Simulation summary

We ran r2SCAN+rVV10 on a loss peak (mostly the antisymmetric C-H stretch of CH3 bonded to N; the lower in wavenumber of 2 such) in the infrared difference spectrum (after less before, reacting groups only, field normal to the surface, 20 cm-1 line width) of the step O-Hf(NEtMe)(OH)2* + H2O → O-Hf(OH)3* + HNEtMe (earlier: Hf(NEtMe)4 binds at O-H and loses NEtMe as HNEtMe, then H2O replaces the grafted group's NEtMe with OH, releasing HNEtMe (twice)) on α-cristobalite SiO2(101) with 4.9 single silanols per nm² (1.6 nm² cell) (remark: not checked against measurements; the product may have lower forms) and found that its infrared intensity lost (per cell, as that of one line of the same height) is 14 km/mol.